DFT results

* CsAu3Se2 (P-3m1, #164): DFT (PBEsol) (remark: without LO-TO splitting) highest optical phonon frequency at Γ 247 1/cm